Calculated properties

HSE06 ΔSCF on r2SCAN geometries gives the F(i)–Hf(Zr) complex in m-ZrO2 (charge -1, atom: Hf with 7 O at 2.05 to 2.26 Å, part of the defect) (remark: such values missed their lab check, which had only other elements; the frozen core may make Hf's shifts 10 to 20% too large) a Hf 4f core-level binding energy shift relative to substitutional Hf on the Zr site in charge state 0 of -0.18 eV. r2SCAN predicts that an O atom (bonded to 3 Zn; to 1 In and 3 Zn without the defect; 2.66 Å from the defect) at an O vacancy holding two H (charge 0; as two H on metals; the missing O was bonded to 3 In and 1 Zn; nearest metals In at 2.0 Å, Zn at 2.3 Å, In at 2.5 Å, In at 2.5 Å and Zn at 2.6 Å) in amorphous In-Ga-Zn oxide (In:Ga:Zn = 2:1:3) (remark: not checked against measurements; a learned potential made the glass; with the core hole its sign may differ) has an O 1s XPS binding energy shift (initial-state approximation) referenced to the mean of all O sites in the defect-free film of 0.02 eV and an initial-state oxygen 1s core-electron binding energy minus that of the same atom without the defect of -0.21 eV. r2SCAN+rVV10 gives a 6-atom Mn cluster on CH3-terminated Si(111), with one CH3 per top-layer Si atom (most stable isomer not lying flat on the surface) (remark: may include a change of the surface itself; its magnetic state differs between methods) a r_min(Mn-Mn) within the cluster of 2.55 angstrom, a minimum distance to surface H atoms of 2.30 angstrom, a q_B(cluster) of 0.11 e, a total Hirshfeld spin moment of the cluster of 12.0 μ_B and an energy to detach the cluster from the support with its shape held frozen (positive if bound) of 0.77 eV. r2SCAN+rVV10 gives CoCp2 adsorbed on Si0.5Ge0.5(100), with OH on each dimer's Si and H on its Ge, on alternate sides of the row (coverage 0.82 per nm², intact) (remark: one random arrangement of the alloy) a d_min(Co_ads···H_surf), nonbonded of 2.65 angstrom, a largest change in d(Co–C) from the free to the adsorbed molecule of 0.045 angstrom and a largest adsorption-induced change in C-C bond length of 0.026 angstrom. r2SCAN+rVV10 gives W(CO)6 on unpassivated, bare Ti(0001) (adsorbed without dissociation, 0.84/nm²) (remark: may include a change of the slab's magnetic state; the slab's magnetism is unchecked; the slab's magnetism is probably much exaggerated) an adsorption-induced work function change of 0.78 eV and a size of the Hirshfeld-partitioned spin moment on the adsorbed species of 0.03 μ_B. PBEsol on HSE06 geometries predicts that the Zr(Al)–Sc(Al) complex in w-AlN (charge 0, spin 1/2, about C1 symmetry, nucleus: Al with 4 N at 1.88 to 1.89 Å, 5.31 Å from the atom with the most spin) (remark: the isotropic part lacks core polarization) has an isotropic ²⁷Al HFCC of 18.0 MHz and a ²⁷Al anisotropic hyperfine constant b (A∥ = a + 2b) of 0.66 MHz. r2SCAN predicts that TiSi2 [#180] (C40-type structure, tensile axis [2-1-10], uniaxial stress state) has a true stress at 1% tensile strain of 3.15 GPa, a true stress at 2.5% tensile strain of 7.47 GPa, a true stress at 5% tensile strain of 13.7 GPa, a true stress at 7.5% tensile strain of 18.5 GPa, a true stress at 10% tensile strain of 22.1 GPa and a true stress at 12.5% tensile strain of 24.3 GPa. HSE06 on r2SCAN geometries predicts that cadmium-doped AlP (F-43m) with a dopant concentration of 7.6×10²⁰ atoms/cm³ (3.12% of the aluminum replaced) (neutral dopants in a periodic supercell, undoped r2SCAN lattice parameters, without SOC) (remark: this method missed its lab check) has a calculated ΔE_g (undoped host, same hole density, jellium background) of 0.005 eV, a hole optical mass in the jellium-doped pure host at equal carrier density of 0.613 m0 and an unscreened intraband plasma energy ħω_p of the undoped host cell charged with an equal number of holes in jellium of 1.31 eV. RPBE ΔSCF on r2SCAN+rVV10 geometries gives an O atom (bonded to H and C, and to Al of the surface) of intact adsorbed HCOOH on pristine Al(111) (adsorbed at an areal density of 0.91/nm²) (remark: not checked against measurements) an O 1s CLS with the bare substrate's work function added, vs. gaseous HCOOH (O site bonded to H and C) of -3.45 eV. r2SCAN gives Ga on Mg's site next to a vacancy of Mg in MgO [Fm-3m] (charge -1) an average net Bader charge of 2 oxygen atoms at a distance of 1.5 Å from the defect centre of -1.54 e, an average net Bader charge of 2 oxygen atoms at a distance of 2.6 Å from the defect centre of -1.60 e, an average net Bader charge of 2 oxygen atoms at a distance of 2.7 Å from the defect centre of -1.65 e, an average net Bader charge of 2 oxygen atoms at a distance of 3.3 Å from the defect centre of -1.61 e, an average net Bader charge of 2 oxygen atoms at a distance of 3.4 Å from the defect centre of -1.65 e and an average net Bader charge of 4 magnesium atoms at a distance of 3.8 Å from the defect centre of 1.67 e. RPBE//rev-vdW-DF2 predicts that AlH3(N(CH3)3) adsorbed on Mo(110) precovered with 14.3 Al per nm² (1.12 nm² cell) (remark: the same calculation in rev-vdW-DF2 missed its lab check on clean surfaces; an adsorbed state may be short-lived; it may split as it lands) has an adsorption energy difference from the bare surface (positive if weaker) of 1.76 eV. HSE06 gives oxygen vacancy near the GeO2/Ge(001) interface (0.6 Å into the amorphous GeO2 from interface 1, total charge 0, reaction: among the atoms of Ge-Ge + NH3, a step that breaks N-H and forms Ge-H) (remark: one path at one site in one model; a more direct path may be much lower; an end point may not be fully relaxed; not checked against measurements) a reverse activation energy of 0.35 eV. r2SCAN+rVV10 predicts that a surface Co atom (bonded to 9 Co, and to C of the adsorbate; 0.1 Å above the adsorbate-free surface's top heavy atom; one of 3 alike) beside the adsorbed product of the step InMe3 → InMe2* + Me* on pristine Co(0001) (adsorbed at an areal density of 1.19/nm²) (remark: the product may have lower forms) has a shortest Co–Co bond of 2.43 angstrom, a length of the longest cobalt–cobalt bond of 2.49 angstrom and a surface–adsorbate Co–C bond length of 2.16 angstrom. r2SCAN on HSE06 geometries gives Si on La's site next to a vacancy of O in hexagonal La2O3 [P-3m1] (charge +2, spin 1/2, on the O site with 6 La at a mean 2.73 Å, about Cs symmetry, nucleus: La with 6 O at 2.33 to 2.66 Å, 3.85 Å from the atom with the most spin, mean of 2 alike) (remark: the isotropic part lacks core polarization) an isotropic part of the ¹³⁹La hyperfine tensor of 204 MHz and a b(¹³⁹La) (A∥ = a_iso + 2b) of 24.3 MHz. RPBE//rev-vdW-DF2 gives the reaction Ru(C6H6)(chd)* → Ru(chd)* + C6H6* on Al-terminated RuAl(100) precovered with 1.9 CH3CH(CH2)CH3 per nm² (1.61 nm² cell, chd: 1,3-cyclohexadiene) (remark: only an estimate, as no saddle converged; the reactant is unbound in this method, so this means little) an E_TS − E_IS, with the adsorbed reactant as initial state of 1.63 eV. r2SCAN+rVV10 predicts that the reaction Al-O + NH3 → Al-NH2 + H-O of one molecule with one Al-O bond in amorphous Al3O3N (mean over 3 typical bonds) (remark: this method missed its lab check on reaction energies; a learned potential made the glass; the search is unsure in glasses with a metal; at some sites the attacked bond doesn't fully break; at some sites it includes a lasting rearrangement of the glass) has a ΔE_rxn (vs. free molecule + empty glass, negative = favourable) of 2.31 eV. rev-vdW-DF2 gives the reaction CH3NCH* + O* → CH3NC* + OH* on Ni(111) a length of the breaking C-H bond in the transition state of 1.39 angstrom, a H-O separation at the saddle point for the nascent bond of 1.25 angstrom, an abs(ν_imag) at the TS, rigid slab of 1550 1/cm, a Q_ads^TS (Bader, net) of -1.00 e and a zero-point vibrational energy correction to the forward reaction barrier of -0.18 eV. HSE06 predicts that tetragonal P42/nmc ZrO2 co-doped with Al on 3.12% of cation sites and H on 1.56% of anion sites (zero pressure, one Zr31AlO63H SQS) (remark: not checked against measurements) has a mean optical dielectric constant of 4.71. r2SCAN gives a Zn atom (bonded to 4 O; 2.91 Å from the defect) at interstitial H (charge +1; as a hydroxyl; nearest metals In at 2.6 Å, In at 2.7 Å, In at 2.7 Å, Zn at 2.9 Å and Ga at 2.9 Å) in amorphous multicomponent oxide with In, Ga and Zn cations in a mole ratio of 5:1:6 (remark: such values missed their lab check; a learned potential made the glass; includes a lasting rearrangement of the glass) a ⁶⁷Zn NQCC (C_Q) of 16.1 MHz and an EFG asymmetry parameter η of 0.52. rev-vdW-DF2 gives an ordered monolayer of the phosphonic acid C18H39O3P (R-PO(OH)2 → RPO3H* + ½ H2, R = octadecyl) on pristine Nb(110) (molecular coverage 4.34 nm⁻², 1 per periodic cell) (remark: this kind of calculation missed its lab check) a film thickness from the topmost atom of the uncoated substrate to the topmost atom of the monolayer, ignoring hydrogen of 20.7 angstrom. PBEsol (partly with r2SCAN force constants) + T-matrix and Boltzmann transport gives interstitial Na in wurtzite ZnO [P63mc] (charge +1, no free-carrier scattering, 1e20 defects/cm³, averaged over directions) (remark: the same calculation in r2SCAN missed its lab check on dopants that give free carriers; the defect's scattering is probably a little low) a lattice thermal conductivity at 300 K with a boundary scattering length of 20 nm of 8.08 W/(m K), a lattice thermal conductivity at 300 K with a boundary scattering length of 100 nm of 14.3 W/(m K) and a lattice thermal conductivity at 300 K with a boundary scattering length of 1000 nm of 23.3 W/(m K). PBEsol + non-self-consistent spin-orbit coupling on rescaled r2SCAN geometries gives a free-standing (10-10) nanofilm (thickness 3.05 nm) of TaN [#187] (24 atomic layers thick, inequivalent surfaces, Ta termination on top, current in the [1-210] direction at 300 K) (remark: not checked against measurements) a Sharvin conductance per width G_Sh/W at a Fermi-level offset of -0.2 eV of 13.8 G₀/nm, a Sharvin conductance per width G_Sh/W at a Fermi-level offset of -0.1 eV of 12.3 G₀/nm, a Sharvin conductance per width G_Sh/W at a Fermi-level offset of +0.1 eV of 8.05 G₀/nm and a Sharvin conductance per width G_Sh/W at a Fermi-level offset of +0.2 eV of 7.35 G₀/nm. r2SCAN+rVV10 on rev-vdW-DF2 geometries predicts that an ordered monolayer of the alkyne C6H10 (R-C≡CH → RCC* + ½ H2, R = butyl) on pristine Ag(111) (molecular coverage 3.97 nm⁻², 2 per periodic cell) (remark: not checked against measurements) has an energy change per molecule on reaction of the gas with the uncoated surface (negative if energy is released) of -0.53 eV and a work function of the bare surface of 4.53 eV. ωB97M(2) with measured sublimation enthalpies predicts that the reaction Pt(CH3)3Cp(g) + 8 H2O(g) → Pt(s) + 8 CO(g) + 15 H2(g) (remark: the same calculation in ωB97M-V missed its lab check) has an enthalpy change of the reaction at 298 K of 8.74 eV. r2SCAN gives nitrogen on the oxygen site with added hydrogen near the interface of a-HfO2 on a-In2O3 (0.6 angstroms inside the In2O3 (amorphous) from interface 1) (remark: one site in one model; includes a wider rearrangement of the stack; not checked against measurements) an E_b(H) at constant q = +2 (vs. free H atom, E_b > 0 means bound) of 3.47 eV. r2SCAN gives silicon-doped GaP (F-43m) with a dopant concentration of 3.9×10²⁰ atoms/cm³ (1.56% of the gallium replaced) (neutral dopants in a periodic supercell, undoped r2SCAN lattice parameters, without SOC) (remark: the same calculation in HSE06 missed its lab check) a calculated band gap change of the undoped host at the same electron concentration in a jellium background of -0.004 eV. rev-vdW-DF2 gives the band of the antisymmetric Mo-F stretch of F bonded to Mo and Ru (the higher in wavenumber of 2 such; one mode per cell) at the reacting site after the step MoF6 → MoF5* + F* on bare Ru(0001) (1.0 nm² cell) (remark: the product may have lower forms) a mean bond length ⟨r⟩ of the stretching bonds of 2.012 angstrom. r2SCAN gives an O atom (bonded to 4 In; 3.46 Å from the defect) at an O vacancy (charge +2; the missing O was bonded to 1 In and 3 Zn; nearest metals Zn at 1.6 Å, Zn at 2.2 Å, Zn at 2.2 Å, In at 3.2 Å and In at 3.3 Å) in amorphous In-Zn oxide (In:Zn = 1:2) (remark: not checked against measurements; a learned potential made the glass; includes a lasting rearrangement of the glass; without the cell's charged background, about 0.2 eV higher per unit of positive charge; with the core hole its sign may differ) an O 1s XPS binding energy shift (initial-state approximation) referenced to the mean of all O sites in the defect-free film of -0.06 eV and an initial-state oxygen 1s core-electron binding energy minus that of the same atom without the defect of -0.27 eV. r2SCAN+rVV10 predicts that interstitial P in GaAlSb2 [P-4m2] (an ordered alloy) has a Bader charge on P for defect charge state q = +1 of -0.68 e, a Bader charge on P for defect charge state q = 0 of -1.35 e and a Bader charge on P for defect charge state q = -1 of -1.38 e. PBEsol on r2SCAN geometries predicts that Cu migration by the vacancy mechanism in RuSi [Pm-3m] (on Si's site, paired with a vacancy of Si) (remark: not checked against measurements; may not be converged with the cell's size) has a solute–vacancy binding energy (positive = attractive) of -0.28 eV. a collision-limit estimate on ωB97M-V//PBE0-D3(BJ) gives the gas-phase reaction Ge(iPr-amd)2 → Ge(iPr-amd) + iPr-amd (iPr-amd: N,N'-diisopropylacetamidinato) (remark: not checked against measurements) an upper limit of log10 k∞ (k∞ in s⁻¹) at 400 °C of -0.9. RPBE//r2SCAN+rVV10 gives the reaction O-H* + InMe2(dmp) → O-InMe(dmp)* + CH4 (first ligand exchange; dmp = 3-dimethylaminopropyl) on hydroxylated α-Al2O3(0001), with 15.3 bridging OH per nm² (1.37 nm² cell) (remark: not checked against measurements) a final-state energy with the by-product desorbed, referenced to the isolated reactants of 0.00 eV, a final-state energy with the by-product desorbed, referenced to the isolated reactants (best site found) of -0.02 eV, a relative energy of the adsorbed product state before desorption (separated reactants = 0) of 0.16 eV and a ΔE for desorption of the volatile product of -0.16 eV.